Simulation summary

With r2SCAN+D3(BJ), we obtain for W2Re3S6Se4 (space group Cm) an average volume per atom of 19 A^3/atom. Calculations on SmPt2Zn2 (space group P4/mmm) with r2SCAN meta-GGA yield an average volume per atom of 19 A^3/atom. Calculations on CoAl<sub>2</sub>Sn<sub>2</sub> (space group C2/m) with MACE-MPA-0 (machine-learned potential) yield an average volume per atom of 19 A^3/atom. Calculations on Nb<sub>2</sub>VPt (space group P4<sub>2</sub>/mmc) (ferromagnetic configuration) with HSE06 hybrid DFT (remark: doubtful) yield an average volume per atom of 16 A^3/atom.